First-principles data

Q: What does HSE06 hybrid DFT give for C24H24N2O2 [P-1]?
A: The calculated electronic band gap is 4.28 eV.

Q: What does HSE06 hybrid DFT give for Na₂BeSiSe₄ [I4̄]?
A: The calculated electronic band gap is 3.69 eV.

Task: estimate the HSE06 hybrid DFT result for CaGeSeO₆ [P3̄1c].
Answer: calculated electronic band gap 5.00 eV

Task: estimate the HSE06 hybrid DFT result for sodium peroxodisulfate (Na₂S₂O₈) [P1̄].
Answer: calculated electronic band gap 6.35 eV

Task: estimate the HSE06 hybrid DFT result for Na₆MgO₄ [P6₃mc].
Answer: calculated electronic band gap 3.75 eV

Task: estimate the r²SCAN+U result for Sr₃CrSb₂O₉ [P3̄m1].
Answer: calculated electronic band gap 0.00 eV

Task: estimate the r2SCAN meta-GGA result for Ca₅Ag₂Cd [I4/mcm].
Answer: calculated electronic band gap 0.00 eV

Task: estimate the r2SCAN meta-GGA result for SrMoCoP₂ [I4̄m2].
Answer: calculated electronic band gap 0.00 eV